Computed values

Within r²SCAN, a (110)-oriented surface of Pd2AgSb (Fm-3m) (11.4 Å film) is found to have an average distance from each atom to its closest neighbor of 2.745 Å, an extent of the slab's atomic coordinates along the surface normal of 9.456 Å and a smallest interatomic separation of 2.666 Å.
CdSn5Te2S4 (C2/m) was studied in r²SCAN, where its ΔEf equals -0.3 eV/atom.